{"formula": "unsupported 6-cation-layer Hf0.5Zr0.5O2 (101) slab cleaved from the tetragonal P42/nmc phase", "case": "indexed on a 3.6 × 3.6 × 5.2 Å cell, Hf and Zr in alternate planes, bare, 2 Ga for Hf and 1 O vacancy per 45 Å² cell, dopants in the second cation layer", "xc": "r²SCAN+rVV10", "remark": "not checked against measurements; the doped film is only metastable", "avg. effective CN of Ga": 5.05, "⟨d_bond⟩ of Ga [Å]": 1.957, "average q_Bader(Ga) [e]": 1.97, "nearest-neighbor Ga–Ga distance [Å]": 3.19, "minimum distance between Ga and the oxygen vacancy [Å]": 2.43, "mean per-bond change in bond vector at large distances from the dopants [Å]": 0.02}